First-principles data

Cu2HgO4 in I41/a, temperature: 300 by Boltzmann equation in PET-MAD, on a structure that the potential relaxed and DFT didn't → share of the lattice thermal conductivity that is tunnelling between modes at 300 K by the Boltzmann equation in a learned potential 8.01 %, share of the heat-carrying phonons' scattering that is by four-phonon collisions at 300 K by the Boltzmann equation in a learned potential 8.2 %, free path beyond which half of the heat is carried at 300 K by the Boltzmann equation in a learned potential 26.0 nm, lattice thermal conductivity along a at 300 K by the Boltzmann equation in a learned potential 4.59 W/(m K), lattice thermal conductivity along b at 300 K by the Boltzmann equation in a learned potential 4.59 W/(m K), lattice thermal conductivity along c at 300 K by the Boltzmann equation in a learned potential 5.11 W/(m K)
tetragonal TiTaIr2GeAs in No. 115, temperature: 300 by Boltzmann equation in PET-MAD, on a structure that the potential relaxed and DFT didn't → share of the lattice thermal conductivity that is tunnelling between modes at 300 K by the Boltzmann equation in a learned potential 0.38 %, share of the heat-carrying phonons' scattering that is by four-phonon collisions at 300 K by the Boltzmann equation in a learned potential 3.8 %, free path beyond which half of the heat is carried at 300 K by the Boltzmann equation in a learned potential 59.8 nm, lattice thermal conductivity along a at 300 K by the Boltzmann equation in a learned potential 17.41 W/(m K), lattice thermal conductivity along b at 300 K by the Boltzmann equation in a learned potential 17.41 W/(m K), lattice thermal conductivity along c at 300 K by the Boltzmann equation in a learned potential 12.67 W/(m K)
tetragonal copper cadmium titanium telluride Cu2CdTiTe4 in No. 111, temperature: 300 by Boltzmann equation in PET-MAD, on a structure that the potential relaxed and DFT didn't → share of the lattice thermal conductivity that is tunnelling between modes at 300 K by the Boltzmann equation in a learned potential 4.15 %, share of the heat-carrying phonons' scattering that is by four-phonon collisions at 300 K by the Boltzmann equation in a learned potential 22.1 %, free path beyond which half of the heat is carried at 300 K by the Boltzmann equation in a learned potential 51.2 nm, lattice thermal conductivity along a at 300 K by the Boltzmann equation in a learned potential 1.69 W/(m K), lattice thermal conductivity along b at 300 K by the Boltzmann equation in a learned potential 1.69 W/(m K), lattice thermal conductivity along c at 300 K by the Boltzmann equation in a learned potential 0.46 W/(m K)
rhombohedral InGe2As in No. 160, temperature: 300 by Boltzmann equation in PET-MAD, on a structure that the potential relaxed and DFT didn't → share of the lattice thermal conductivity that is tunnelling between modes at 300 K by the Boltzmann equation in a learned potential 0.38 %, share of the heat-carrying phonons' scattering that is by four-phonon collisions at 300 K by the Boltzmann equation in a learned potential 12.0 %, free path beyond which half of the heat is carried at 300 K by the Boltzmann equation in a learned potential 197.0 nm, lattice thermal conductivity along a at 300 K by the Boltzmann equation in a learned potential 20.26 W/(m K), lattice thermal conductivity along b at 300 K by the Boltzmann equation in a learned potential 20.26 W/(m K), lattice thermal conductivity along c at 300 K by the Boltzmann equation in a learned potential 19.23 W/(m K)
hexagonal lanthanum copper oxide LaCuO2 in No. 194, temperature: 300 by Boltzmann equation in PET-MAD, on a structure that the potential relaxed and DFT didn't → share of the lattice thermal conductivity that is tunnelling between modes at 300 K by the Boltzmann equation in a learned potential 0.78 %, share of the heat-carrying phonons' scattering that is by four-phonon collisions at 300 K by the Boltzmann equation in a learned potential 11.3 %, free path beyond which half of the heat is carried at 300 K by the Boltzmann equation in a learned potential 122.3 nm, lattice thermal conductivity along a at 300 K by the Boltzmann equation in a learned potential 12.61 W/(m K), lattice thermal conductivity along b at 300 K by the Boltzmann equation in a learned potential 12.61 W/(m K), lattice thermal conductivity along c at 300 K by the Boltzmann equation in a learned potential 16.11 W/(m K)
Mg2Pt3O8 in C2/m, temperature: 300 by Boltzmann equation in PET-MAD, on a structure that the potential relaxed and DFT didn't → share of the lattice thermal conductivity that is tunnelling between modes at 300 K by the Boltzmann equation in a learned potential 0.81 %, share of the heat-carrying phonons' scattering that is by four-phonon collisions at 300 K by the Boltzmann equation in a learned potential 3.7 %, free path beyond which half of the heat is carried at 300 K by the Boltzmann equation in a learned potential 108.2 nm, lattice thermal conductivity along a at 300 K by the Boltzmann equation in a learned potential 9.77 W/(m K), lattice thermal conductivity along b at 300 K by the Boltzmann equation in a learned potential 30.13 W/(m K), lattice thermal conductivity along c at 300 K by the Boltzmann equation in a learned potential 37.10 W/(m K)
rhombohedral Rb7Pb7BO12 in No. 146, temperature: 300 by Boltzmann equation in PET-MAD, on a structure that the potential relaxed and DFT didn't → share of the lattice thermal conductivity that is tunnelling between modes at 300 K by the Boltzmann equation in a learned potential 40.51 %, share of the heat-carrying phonons' scattering that is by four-phonon collisions at 300 K by the Boltzmann equation in a learned potential 14.9 %, free path beyond which half of the heat is carried at 300 K by the Boltzmann equation in a learned potential 18.0 nm, lattice thermal conductivity along a at 300 K by the Boltzmann equation in a learned potential 0.60 W/(m K), lattice thermal conductivity along b at 300 K by the Boltzmann equation in a learned potential 0.60 W/(m K), lattice thermal conductivity along c at 300 K by the Boltzmann equation in a learned potential 0.53 W/(m K)
rhombohedral yttrium gallium oxide Y3GaO6 in No. 148, temperature: 300 by Boltzmann equation in PET-MAD, on a structure that the potential relaxed and DFT didn't → share of the lattice thermal conductivity that is tunnelling between modes at 300 K by the Boltzmann equation in a learned potential 8.00 %, share of the heat-carrying phonons' scattering that is by four-phonon collisions at 300 K by the Boltzmann equation in a learned potential 3.0 %, free path beyond which half of the heat is carried at 300 K by the Boltzmann equation in a learned potential 51.9 nm, lattice thermal conductivity along a at 300 K by the Boltzmann equation in a learned potential 8.85 W/(m K), lattice thermal conductivity along b at 300 K by the Boltzmann equation in a learned potential 8.85 W/(m K), lattice thermal conductivity along c at 300 K by the Boltzmann equation in a learned potential 7.96 W/(m K)
GaAl2SbAs2 in P3m1, temperature: 300 by Boltzmann equation in PET-MAD, on a structure that the potential relaxed and DFT didn't → share of the lattice thermal conductivity that is tunnelling between modes at 300 K by the Boltzmann equation in a learned potential 0.75 %, share of the heat-carrying phonons' scattering that is by four-phonon collisions at 300 K by the Boltzmann equation in a learned potential 10.9 %, free path beyond which half of the heat is carried at 300 K by the Boltzmann equation in a learned potential 202.9 nm, lattice thermal conductivity along a at 300 K by the Boltzmann equation in a learned potential 36.52 W/(m K), lattice thermal conductivity along b at 300 K by the Boltzmann equation in a learned potential 36.52 W/(m K), lattice thermal conductivity along c at 300 K by the Boltzmann equation in a learned potential 17.90 W/(m K)
chalcopyrite cadmium silicon arsenide, temperature: 300, grain: 50 by Boltzmann equation in PET-MAD, on a structure that the potential relaxed and DFT didn't → share of the lattice thermal conductivity that is tunnelling between modes at 300 K by the Boltzmann equation in a learned potential 1.38 %, share of the heat-carrying phonons' scattering that is by four-phonon collisions at 300 K by the Boltzmann equation in a learned potential 12.3 %, free path beyond which half of the heat is carried at 300 K by the Boltzmann equation in a learned potential 243.2 nm, lattice thermal conductivity along a at 300 K by the Boltzmann equation in a learned potential 8.83 W/(m K), lattice thermal conductivity along b at 300 K by the Boltzmann equation in a learned potential 8.83 W/(m K), lattice thermal conductivity along c at 300 K by the Boltzmann equation in a learned potential 8.31 W/(m K)
orthorhombic PdGeSe in No. 29, temperature: 300, grain: 50 by Boltzmann equation in PET-MAD, on a structure that the potential relaxed and DFT didn't → share of the lattice thermal conductivity that is tunnelling between modes at 300 K by the Boltzmann equation in a learned potential 0.82 %, share of the heat-carrying phonons' scattering that is by four-phonon collisions at 300 K by the Boltzmann equation in a learned potential 3.7 %, free path beyond which half of the heat is carried at 300 K by the Boltzmann equation in a learned potential 60.6 nm, lattice thermal conductivity along a at 300 K by the Boltzmann equation in a learned potential 11.96 W/(m K), lattice thermal conductivity along b at 300 K by the Boltzmann equation in a learned potential 9.90 W/(m K), lattice thermal conductivity along c at 300 K by the Boltzmann equation in a learned potential 13.20 W/(m K)
Y3O4I in Cmcm, temperature: 300 by Boltzmann equation in PET-MAD, on a structure that the potential relaxed and DFT didn't → share of the lattice thermal conductivity that is tunnelling between modes at 300 K by the Boltzmann equation in a learned potential 4.19 %, share of the heat-carrying phonons' scattering that is by four-phonon collisions at 300 K by the Boltzmann equation in a learned potential 5.3 %, free path beyond which half of the heat is carried at 300 K by the Boltzmann equation in a learned potential 18.7 nm, lattice thermal conductivity along a at 300 K by the Boltzmann equation in a learned potential 8.57 W/(m K), lattice thermal conductivity along b at 300 K by the Boltzmann equation in a learned potential 4.50 W/(m K), lattice thermal conductivity along c at 300 K by the Boltzmann equation in a learned potential 6.31 W/(m K)
monoclinic TaSbO5 in No. 9, temperature: 300 by Boltzmann equation in PET-MAD, on a structure that the potential relaxed and DFT didn't → share of the lattice thermal conductivity that is tunnelling between modes at 300 K by the Boltzmann equation in a learned potential 2.00 %, share of the heat-carrying phonons' scattering that is by four-phonon collisions at 300 K by the Boltzmann equation in a learned potential 3.0 %, free path beyond which half of the heat is carried at 300 K by the Boltzmann equation in a learned potential 67.3 nm, lattice thermal conductivity along a at 300 K by the Boltzmann equation in a learned potential 10.99 W/(m K), lattice thermal conductivity along b at 300 K by the Boltzmann equation in a learned potential 13.04 W/(m K), lattice thermal conductivity along c at 300 K by the Boltzmann equation in a learned potential 17.24 W/(m K)
cubic Zn2GeO4 (zinc germanate) in No. 227, temperature: 300 by Boltzmann equation in PET-MAD, on a structure that the potential relaxed and DFT didn't → share of the lattice thermal conductivity that is tunnelling between modes at 300 K by the Boltzmann equation in a learned potential 4.78 %, share of the heat-carrying phonons' scattering that is by four-phonon collisions at 300 K by the Boltzmann equation in a learned potential 6.5 %, free path beyond which half of the heat is carried at 300 K by the Boltzmann equation in a learned potential 60.1 nm, lattice thermal conductivity along a at 300 K by the Boltzmann equation in a learned potential 11.49 W/(m K), lattice thermal conductivity along b at 300 K by the Boltzmann equation in a learned potential 11.49 W/(m K), lattice thermal conductivity along c at 300 K by the Boltzmann equation in a learned potential 11.49 W/(m K)
trigonal LaMgIO6 in No. 149, temperature: 300 by Boltzmann equation in PET-MAD, on a structure that the potential relaxed and DFT didn't → share of the lattice thermal conductivity that is tunnelling between modes at 300 K by the Boltzmann equation in a learned potential 2.60 %, share of the heat-carrying phonons' scattering that is by four-phonon collisions at 300 K by the Boltzmann equation in a learned potential 6.6 %, free path beyond which half of the heat is carried at 300 K by the Boltzmann equation in a learned potential 35.8 nm, lattice thermal conductivity along a at 300 K by the Boltzmann equation in a learned potential 7.52 W/(m K), lattice thermal conductivity along b at 300 K by the Boltzmann equation in a learned potential 7.52 W/(m K), lattice thermal conductivity along c at 300 K by the Boltzmann equation in a learned potential 6.63 W/(m K)
tetragonal magnesium beryllium fluoride MgBeF4 in No. 88, temperature: 300 by Boltzmann equation in PET-MAD, on a structure that the potential relaxed and DFT didn't → share of the lattice thermal conductivity that is tunnelling between modes at 300 K by the Boltzmann equation in a learned potential 22.13 %, share of the heat-carrying phonons' scattering that is by four-phonon collisions at 300 K by the Boltzmann equation in a learned potential 15.4 %, free path beyond which half of the heat is carried at 300 K by the Boltzmann equation in a learned potential 2.2 nm, lattice thermal conductivity along a at 300 K by the Boltzmann equation in a learned potential 4.13 W/(m K), lattice thermal conductivity along b at 300 K by the Boltzmann equation in a learned potential 4.13 W/(m K), lattice thermal conductivity along c at 300 K by the Boltzmann equation in a learned potential 2.06 W/(m K)